Calculated properties

Q: What does r2SCAN give for a pair made of an O interstitial and substitutional Al on the Ga site in monoclinic Ga₂O₃ (charge 0, at a 6-fold site of Ga and a 3-fold site of O, C1 symmetry, atom: the defect's O, with 1 O and 1 Ga as neighbours)?
A: The O–O–Ga bond angle is 105 deg.